Calculated properties

## KMnFeO$_4$ (#11), temperature: 300
r²SCAN+U results
remark: without scattering by spins
lattice thermal conductivity in its best direction at 300 K by the Boltzmann equation in r2SCAN+U: 11.86 W/(m K)
mean lattice thermal conductivity with one isotope of each element at 300 K by the Boltzmann equation in r2SCAN+U: 8.18 W/(m K)
lattice thermal conductivity along a at 300 K by the Boltzmann equation in r2SCAN+U: 9.45 W/(m K)
lattice thermal conductivity along b at 300 K by the Boltzmann equation in r2SCAN+U: 11.86 W/(m K)
lattice thermal conductivity along c at 300 K by the Boltzmann equation in r2SCAN+U: 3.49 W/(m K)

## HfTi$_2$Nb$_3$ (#65), (100) face
DFT-PBEsol results
work function: 4.5 eV